First-principles data

Ga2AlBNP3 (Pm); PBE (remark: doubtful: it includes the strain energy of another functional's geometry); formation energy referenced to the Amm2 phases of Ga3BNP3 and Al3BNP3 9.890 meV/atom